GGA-PBE gives Ba₂TiVS₆ in P-3m1, trigonal a formation energy from the elements of -1.53 eV/atom. r2SCAN meta-GGA predicts that the (11-20) InGaZnO₄ surface in R3m, rhombohedral (6.6 Å film) has an electron affinity χ of 4.40 eV. GGA-PBEsol predicts that the (101) Co₂B surface in I4/mcm, tetragonal (6.4 Å film) has a mean distance to the closest neighbouring atom of 2.035 Å, a geometric slab thickness excluding atomic radii of 5.148 Å and a shortest interatomic distance of 1.993 Å. vdW-DF-cx gives chlorine incorporated on the selenium sublattice (next to 3 Nb) in MoNbSe₄ in P-6m2, hexagonal (25% Cl) (remark: doubtful: the average over energy may be far from the value at the Fermi level itself, and can even change the other way) an electronic density of states near the Fermi level (within about 0.4 eV) of 0.029 states/eV per atom. r2SCAN meta-GGA gives nitrogen incorporated on the oxygen sublattice (4-fold site) in fergusonite YNbO₄ in C2/c, monoclinic (6.25% N) a unit-cell parameter a of 7.060 Å, a b lattice parameter of 11.03 Å, a c lattice constant of 5.061 Å, an average distance from the dopant site to its nearest neighbor of 1.971 Å and a volumetric strain based on volume per atom of 0.640 %. r2SCAN meta-GGA gives a neutral Li interstitial in Sn5SiGe6 in P31m (36-atom cell, from the pure elements) (remark: doubtful: it includes the strain energy of another functional's geometry) a formation energy of -0.33 eV. GGA-PBE predicts that indium incorporated on the aluminum sublattice in β-NiAl (1 in 16) has an electronic density of states near the Fermi level (within about 0.4 eV) of 0.446 states/eV per atom. rev-vdW-DF2 gives a nanosheet of Sb₄Se₃Te₃ in C2/m, monoclinic (2 layers) a calculated minimum direct energy gap of 0.369 eV.